{"formula": "Zn2Co3O8", "sg": "P63mc, #186", "xc": "r2SCAN+U and HSE06", "centre of the most intense infrared absorption band [cm^-1]": 593, "infrared intensity IIR of the strongest IR-active phonon [km/mol]": 2834, "infrared intensity sum [km/mol]": 9245, "maximum polar LO phonon wavenumber [cm^-1]": 744}
{"formula": "NaInS2", "sg": "R-3m, #166", "xc": "r²SCAN", "centre of the most intense infrared absorption band [cm^-1]": 184, "infrared intensity IIR of the strongest IR-active phonon [km/mol]": 1130, "infrared intensity sum [km/mol]": 1474, "maximum polar LO phonon wavenumber [cm^-1]": 316}
{"formula": "RbAu3Se2", "sg": "P-3m1, #164", "xc": "r2SCAN+rVV10 and r2SCAN", "centre of the most intense infrared absorption band [cm^-1]": 199, "infrared intensity IIR of the strongest IR-active phonon [km/mol]": 99.6, "infrared intensity sum [km/mol]": 202, "maximum polar LO phonon wavenumber [cm^-1]": 248}
{"formula": "CuSnF6", "sg": "P-1, #2", "xc": "PBEsol+U", "centre of the most intense infrared absorption band [cm^-1]": 526, "infrared intensity IIR of the strongest IR-active phonon [km/mol]": 497, "infrared intensity sum [km/mol]": 1883, "maximum polar LO phonon wavenumber [cm^-1]": 632}
{"formula": "CaTi2O4", "sg": "Cmcm, #63", "xc": "PBEsol+U", "centre of the most intense infrared absorption band [cm^-1]": 378, "infrared intensity IIR of the strongest IR-active phonon [km/mol]": 1749, "infrared intensity sum [km/mol]": 6706, "maximum polar LO phonon wavenumber [cm^-1]": 745}
{"formula": "Ca2BiO2(AsO4)", "sg": "Cmc21", "xc": "r²SCAN", "centre of the most intense infrared absorption band [cm^-1]": 335, "infrared intensity IIR of the strongest IR-active phonon [km/mol]": 891, "infrared intensity sum [km/mol]": 6196, "maximum polar LO phonon wavenumber [cm^-1]": 854}
{"formula": "Ca3Sb2Te2S4", "sg": "R-3m, #166", "xc": "r2SCAN+rVV10 and r2SCAN", "centre of the most intense infrared absorption band [cm^-1]": 224, "infrared intensity IIR of the strongest IR-active phonon [km/mol]": 1990, "infrared intensity sum [km/mol]": 7072, "maximum polar LO phonon wavenumber [cm^-1]": 335}
{"formula": "La2OS2", "sg": "P21/c, #14", "xc": "r²SCAN", "centre of the most intense infrared absorption band [cm^-1]": 369, "infrared intensity IIR of the strongest IR-active phonon [km/mol]": 413, "infrared intensity sum [km/mol]": 3708, "maximum polar LO phonon wavenumber [cm^-1]": 438}
{"formula": "Cu2(PO4)F", "sg": "C2/c", "xc": "r2SCAN and HSE06", "centre of the most intense infrared absorption band [cm^-1]": 1069, "infrared intensity IIR of the strongest IR-active phonon [km/mol]": 898, "infrared intensity sum [km/mol]": 5262, "maximum polar LO phonon wavenumber [cm^-1]": 1159}
{"formula": "Cs2Al2O(AsO4)2", "sg": "P-1, #2", "xc": "r²SCAN", "centre of the most intense infrared absorption band [cm^-1]": 849, "infrared intensity IIR of the strongest IR-active phonon [km/mol]": 1573, "infrared intensity sum [km/mol]": 7530, "maximum polar LO phonon wavenumber [cm^-1]": 1078}
{"formula": "Ca2ZnN2", "sg": "I4/mmm", "xc": "r²SCAN", "centre of the most intense infrared absorption band [cm^-1]": 293, "infrared intensity IIR of the strongest IR-active phonon [km/mol]": 1889, "infrared intensity sum [km/mol]": 4381, "maximum polar LO phonon wavenumber [cm^-1]": 794}
{"formula": "K2MgMo2O8·2H2O", "sg": "P-1, #2", "xc": "r²SCAN", "centre of the most intense infrared absorption band [cm^-1]": 3425, "infrared intensity IIR of the strongest IR-active phonon [km/mol]": 4722, "infrared intensity sum [km/mol]": 15903, "maximum polar LO phonon wavenumber [cm^-1]": 3481}
{"formula": "Co2Te3O8", "sg": "C2/c, #15", "xc": "r2SCAN+U and PBEsol+U", "centre of the most intense infrared absorption band [cm^-1]": 680, "infrared intensity IIR of the strongest IR-active phonon [km/mol]": 1140, "infrared intensity sum [km/mol]": 9438, "maximum polar LO phonon wavenumber [cm^-1]": 749}
{"formula": "Sr2P2Se6", "sg": "P21/c", "xc": "r2SCAN+rVV10 and r2SCAN", "centre of the most intense infrared absorption band [cm^-1]": 448, "infrared intensity IIR of the strongest IR-active phonon [km/mol]": 370, "infrared intensity sum [km/mol]": 1544, "maximum polar LO phonon wavenumber [cm^-1]": 479}
{"formula": "In2Cr3F8", "sg": "P-1, #2", "xc": "r2SCAN+U+rVV10 and HSE06", "centre of the most intense infrared absorption band [cm^-1]": 513, "infrared intensity IIR of the strongest IR-active phonon [km/mol]": 816, "infrared intensity sum [km/mol]": 3667, "maximum polar LO phonon wavenumber [cm^-1]": 594}
{"formula": "Sr3Y2Ge3O12", "sg": "Ia-3d", "xc": "r²SCAN", "centre of the most intense infrared absorption band [cm^-1]": 641, "infrared intensity IIR of the strongest IR-active phonon [km/mol]": 2737, "infrared intensity sum [km/mol]": 13394, "maximum polar LO phonon wavenumber [cm^-1]": 769}
{"formula": "Ga3AlN4", "sg": "Pm, #6", "xc": "r²SCAN", "centre of the most intense infrared absorption band [cm^-1]": 557, "infrared intensity IIR of the strongest IR-active phonon [km/mol]": 1911, "infrared intensity sum [km/mol]": 7476, "maximum polar LO phonon wavenumber [cm^-1]": 798}
{"formula": "zinc hexafluorogermanate (ZnGeF6)", "sg": "R-3, #148", "xc": "r²SCAN", "centre of the most intense infrared absorption band [cm^-1]": 598, "infrared intensity IIR of the strongest IR-active phonon [km/mol]": 717, "infrared intensity sum [km/mol]": 2028, "maximum polar LO phonon wavenumber [cm^-1]": 690}
{"formula": "Ba2GdMoO6", "sg": "C2/m", "xc": "r2SCAN+U and HSE06", "centre of the most intense infrared absorption band [cm^-1]": 533, "infrared intensity IIR of the strongest IR-active phonon [km/mol]": 2360, "infrared intensity sum [km/mol]": 13290, "maximum polar LO phonon wavenumber [cm^-1]": 744}
{"formula": "KLiN2H4S2O6", "sg": "P21, #4", "xc": "r²SCAN", "centre of the most intense infrared absorption band [cm^-1]": 3308, "infrared intensity IIR of the strongest IR-active phonon [km/mol]": 462, "infrared intensity sum [km/mol]": 7553, "maximum polar LO phonon wavenumber [cm^-1]": 3496}
{"formula": "Nd4S3Br6", "sg": "C2/c, #15", "xc": "r2SCAN+rVV10 and r2SCAN", "centre of the most intense infrared absorption band [cm^-1]": 238, "infrared intensity IIR of the strongest IR-active phonon [km/mol]": 970, "infrared intensity sum [km/mol]": 3595, "maximum polar LO phonon wavenumber [cm^-1]": 333}
{"formula": "Ba2Ni(BO3)2", "sg": "C2/m", "xc": "r2SCAN+U and HSE06", "centre of the most intense infrared absorption band [cm^-1]": 1197, "infrared intensity IIR of the strongest IR-active phonon [km/mol]": 2804, "infrared intensity sum [km/mol]": 8496, "maximum polar LO phonon wavenumber [cm^-1]": 1329}
{"formula": "BaNbO2N", "sg": "P4mm, #99", "xc": "r²SCAN", "centre of the most intense infrared absorption band [cm^-1]": 187, "infrared intensity IIR of the strongest IR-active phonon [km/mol]": 2938, "infrared intensity sum [km/mol]": 7619, "maximum polar LO phonon wavenumber [cm^-1]": 922}
{"formula": "Ag2BeGeSe4", "sg": "I-4, #82", "xc": "r²SCAN", "centre of the most intense infrared absorption band [cm^-1]": 463, "infrared intensity IIR of the strongest IR-active phonon [km/mol]": 907, "infrared intensity sum [km/mol]": 1994, "maximum polar LO phonon wavenumber [cm^-1]": 480}